Computed values

crystal & symmetry & functional & result & lab value \\
\hline
RbEuO2 & #166 & r²SCAN shifted to the HSE06 gap & refractive index at 589 nm (across c) 1.92; refractive index at 589 nm (along c) 1.78 & - \\
Ca3V2O8 & R-3m & r²SCAN shifted to the HSE06 gap & refractive index at 589 nm (across c) 2.03; refractive index at 589 nm (along c) 2.06 & Ca3V2O8 (II, trigonal, R3c): refractive index 1.894 (at 579.07 nm, in the basal plane, 295 K), refractive index 1.8236 (at 1529.53 nm, along c, 295 K) \\
Na2BaGeTe4 & #121 & r²SCAN+rVV10 shifted to the HSE06 gap & refractive index at 589 nm (across c) 3.15; refractive index at 589 nm (along c) 3.11 & - \\
Tl3IF2 & #11 & r²SCAN+rVV10 shifted to the HSE06 gap & refractive index at 589 nm (at 14° from a) 2.38; refractive index at 589 nm (along b) 2.38; refractive index at 589 nm (at 23° from c) 2.45 & - \\
ReF6 & Pnma & r²SCAN+rVV10 shifted to the HSE06 gap & refractive index at 589 nm (along a) 1.12; refractive index at 589 nm (along b) 1.35; refractive index at 589 nm (along c) 1.50 & - \\
ordered SiSe1.5S0.5 & #8 & r²SCAN+rVV10 shifted to the HSE06 gap & refractive index at 589 nm (at 43° from c) 2.19; refractive index at 589 nm (at 12° from a) 2.26; refractive index at 589 nm (along b) 2.48 & - \\
Tl2HgPdCl6 & #12 & r²SCAN+rVV10 shifted to the HSE06 gap & refractive index at 589 nm (along b) 2.13; refractive index at 589 nm (at 17° from c) 2.18; refractive index at 589 nm (at 11° from a) 2.22 & - \\
RbIn2PuI6 & #146 & r²SCAN+rVV10 shifted to the HSE06 gap & refractive index at 589 nm (across c) 2.31; refractive index at 589 nm (along c) 2.16 & - \\
K2PaF6 & #189 & r²SCAN shifted to the HSE06 gap & refractive index at 589 nm (across c) 1.51; refractive index at 589 nm (along c) 1.55 & - \\
Ba3PdSn2O9 & P-3m1 & r²SCAN shifted to the HSE06 gap & refractive index at 589 nm (across c) 2.71; refractive index at 589 nm (along c) 2.73 & - \\
Li2CoW2O8 & #2 & r²SCAN+U shifted to the HSE06 gap & refractive index at 589 nm (at 35° from c) 2.15; refractive index at 589 nm (at 36° from a) 2.21; refractive index at 589 nm (at 60° from b) 2.29 & - \\
Tl2SmErS4 & P2/m & r²SCAN+rVV10 shifted to the HSE06 gap & refractive index at 589 nm (along b) 2.74; refractive index at 589 nm (along a) 2.74; refractive index at 589 nm (perpendicular to the ab plane) 2.82 & - \\